With DFT-r2SCAN, we obtain for a (001)-oriented surface of Cu3In4N5Sr8 (Immm) (In-terminated, with 2 In (out of CuIn2N) and In beneath) a workfunction of 4.1 eV.

Calculations on a (111)-oriented surface of Heusler AlCo2Hf (Co-terminated, with Al beneath) with DFT-r2SCAN yield a workfunction of 3.8 eV.